Computed values

rev-vdW-DF2 run on Ru(CH2CHCHCH2)(PhEt) adsorbed on Ru(0001) precovered with 0.6 PhEt per nm², 1.59 nm² cell, PhEt: ethylbenzene (remark: a bond is so stretched that an adsorbate may be little more than its pieces) finished: ruthenium–hydrogen bond length in the adsorbate = 1.96 Å, carbon–hydrogen bond length in the adsorbate = 1.15 Å